First-principles data

According to r2SCAN on r2SCAN+rVV10 geometries, the reaction Si-O + HBr → Si-Br + H-O of one molecule with one Si-O bond in amorphous SiOCN network in which 11% of the atoms are hydrogen (simulation cell Si40O40N18C10H14) (one typical bond, r = 1.62 Å, θ(Si–O–Si) = 120°, nearest neighbors of attacked Si: 3 O and 1 N, of leaving O: 2 Si) (remark: not checked against measurements; the glass is a bond-switching model) has an energy of the pre-reaction complex relative to the gas-phase molecule and the bare glass of -0.14 eV.
At the DFT-r2SCAN level, Ar migration by the interstitial mechanism in HfN [Fm-3m] (at rest Ar takes a site of N and pushes that atom out) (remark: not checked against measurements; the small cell strains the interstitial, raising its energy; the small cell strains the saddle, raising its energy) shows a classical energy barrier to three-dimensional migration (no ZPE) of 2.18 eV and an E_m (3D diffusion, with ZPE) of 2.16 eV.